{"compound": "AgCo(SO₄)₂", "space_group": "C2/m", "method": "r²SCAN+U", "orbital-resolved DOS at EF for Ag 4d (eV⁻¹ per Ag atom)": 0.28, "orbital-resolved DOS at EF for Co 3d (eV⁻¹ per Co atom)": 0.25, "orbital-resolved DOS at EF for S 3p (eV⁻¹ per S atom)": 0.004, "orbital-resolved DOS at EF for O 2p (eV⁻¹ per O atom)": 0.065}
{"compound": "Y-Sc-Zn compound Y₃ScZn₂", "space_group": "Pmc2₁", "method": "r2SCAN meta-GGA", "orbital-resolved DOS at EF for Y 4d (eV⁻¹ per Y atom)": 0.37, "orbital-resolved DOS at EF for Sc 3d (eV⁻¹ per Sc atom)": 0.41, "orbital-resolved DOS at EF for Zn 3d (eV⁻¹ per Zn atom)": 0.009}
{"compound": "iridium gallium boride (Ir₄Ga₈B)", "space_group": "I4₁/acd", "method": "r2SCAN meta-GGA", "orbital-resolved DOS at EF for Ir 5d (eV⁻¹ per Ir atom)": 0.32, "orbital-resolved DOS at EF for Ga 4s (eV⁻¹ per Ga atom)": 0.027, "orbital-resolved DOS at EF for Ga 4p (eV⁻¹ per Ga atom)": 0.23, "orbital-resolved DOS at EF for B 2p (eV⁻¹ per B atom)": 0.15}
{"compound": "Y-Al compound Y₇Al", "space_group": "Fm3̄m", "method": "r2SCAN meta-GGA", "orbital-resolved DOS at EF for Y 4d (eV⁻¹ per Y atom)": 0.67, "orbital-resolved DOS at EF for Al 3p (eV⁻¹ per Al atom)": 0.41}